CrAu2 [I4/mmm], +1.2% uniaxial strain along [001] by HSE06 → D(E) averaged from about 0.4 eV below to about 0.4 eV above EF 0.268 states/eV per atom, max. atomic spin moment ms 3.925 μ_B
spinel trinickel tetraselenide, +1.5% isotropic strain within the (001) plane by HSE12s → D(E) averaged from about 0.4 eV below to about 0.4 eV above EF 0.432 states/eV per atom, elastic strain energy 3.517 meV atom⁻¹, direction-averaged in-plane stress σip (positive for tension) 2.236 GPa
Sr2ZrPdO6 [P4/mmm], P4/mmm ordering, 67% unlike pairs by PBEsol → D(E) averaged from about 0.4 eV below to about 0.4 eV above EF 0.364 states/eV per atom, energy relative to the ordered Fm-3m structure 42.94 meV atom⁻¹
lead(IV) oxide [Pnma], under biaxial strain of +1.5% in the (010) plane, other dimensions fixed by PBEsol (remark: doubtful: the average over energy may be far from the value at the Fermi level itself, and can even change the other way) → D(E) averaged from about 0.4 eV below to about 0.4 eV above EF 0.598 states/eV per atom
Co5Pd2 [Immm], without spin polarization by LDA → D(E) averaged from about 0.4 eV below to about 0.4 eV above EF 2.178 states/eV per atom
CrPt3Se8 [C2/m] by OFR2 → D(E) averaged from about 0.4 eV below to about 0.4 eV above EF 0.256 states/eV per atom, spin polarization near the Fermi level 15.13 %, max. atomic spin moment ms 2.882 μ_B
Ru6CuRhAl16 [C2/m] by r2SCAN → D(E) averaged from about 0.4 eV below to about 0.4 eV above EF 0.223 states/eV per atom
HfMnRhFe [P4/nmm] by r2SCAN → D(E) averaged from about 0.4 eV below to about 0.4 eV above EF 0.911 states/eV per atom, spin polarization near the Fermi level 6.47 %, max. atomic spin moment ms 3.552 μ_B
W4Cr9 [R-3m], -0.8% isotropic strain within the (0001) plane by r²SCAN+rVV10 → D(E) averaged from about 0.4 eV below to about 0.4 eV above EF 1.012 states/eV per atom, elastic strain energy 2.849 meV atom⁻¹, direction-averaged in-plane stress σip (positive for tension) -4.451 GPa
LaCoInGaBi [P-1], Pmmm order by PBEsol → D(E) averaged from about 0.4 eV below to about 0.4 eV above EF 0.614 states/eV per atom
CrSn12 [Im-3] by HSE06 → D(E) averaged from about 0.4 eV below to about 0.4 eV above EF 0.463 states/eV per atom, spin polarization near the Fermi level 3.29 %, max. atomic spin moment ms 4.305 μ_B
CoPt2Ni9 [P4/mmm], -1.6% strain applied along the [100] axis by PBEsol → D(E) averaged from about 0.4 eV below to about 0.4 eV above EF 1.446 states/eV per atom, spin polarization near the Fermi level -56.12 %, max. atomic spin moment ms 1.783 μ_B, elastic strain energy 1.526 meV atom⁻¹, applied uniaxial stress (σ > 0 for tension) -2.705 GPa
HfZr3STe7 [P3m1], under an applied pressure of 3 GPa by r²SCAN+rVV10 → D(E) averaged from about 0.4 eV below to about 0.4 eV above EF 0.283 states/eV per atom
CoNiAg14 [Cmmm] by HSE06 → D(E) averaged from about 0.4 eV below to about 0.4 eV above EF 0.272 states/eV per atom, spin polarization near the Fermi level 3.00 %, max. atomic spin moment ms 2.049 μ_B
Co9InSn2 [P-3m1] by PBEsol → D(E) averaged from about 0.4 eV below to about 0.4 eV above EF 1.334 states/eV per atom, spin polarization near the Fermi level -68.22 %, max. atomic spin moment ms 1.710 μ_B
Nb4WSe10 [R3m] by r2SCAN → D(E) averaged from about 0.4 eV below to about 0.4 eV above EF 0.580 states/eV per atom
Sc3RhCo2 [I4/mmm], under an applied pressure of 3 GPa by PBEsol → D(E) averaged from about 0.4 eV below to about 0.4 eV above EF 0.473 states/eV per atom, spin polarization near the Fermi level 4.26 %, max. atomic spin moment ms 0.277 μ_B
Zr2OsCo [R-3m], +3% biaxial strain in the (110) plane, other dimensions held by PBEsol (remark: not the ground state) → D(E) averaged from about 0.4 eV below to about 0.4 eV above EF 0.661 states/eV per atom, max. atomic spin moment ms 1.029 μ_B, elastic strain energy 35.53 meV atom⁻¹, direction-averaged in-plane stress σip (positive for tension) 10.76 GPa
Sc3Hf2ZrRu3Ir3 [Imm2] by HISS → D(E) averaged from about 0.4 eV below to about 0.4 eV above EF 0.108 states/eV per atom
HfZr2TiTe8 [P2/m] by r²SCAN+D3(BJ) → D(E) averaged from about 0.4 eV below to about 0.4 eV above EF 0.325 states/eV per atom, isotropic shear modulus μ (Hill approximation) 21.05 GPa, E_Hill 50.53 GPa, νH 0.200
TaCoSe5 [Cmcm] by r2SCAN → D(E) averaged from about 0.4 eV below to about 0.4 eV above EF 0.567 states/eV per atom
WMo2O8 [P-3m1], +2% isotropic strain within the (001) plane by r²SCAN+rVV10 → D(E) averaged from about 0.4 eV below to about 0.4 eV above EF 0.294 states/eV per atom, elastic strain energy 5.407 meV atom⁻¹, direction-averaged in-plane stress σip (positive for tension) 2.648 GPa
ZrMo3S6Te2 [P3m1] by rMS-RPBEl → D(E) averaged from about 0.4 eV below to about 0.4 eV above EF 0.206 states/eV per atom
Ga4Sb4P5As3 [Pmm2], fixed Ga4Al4P5As3 cell by WC → D(E) averaged from about 0.4 eV below to about 0.4 eV above EF 0.414 states/eV per atom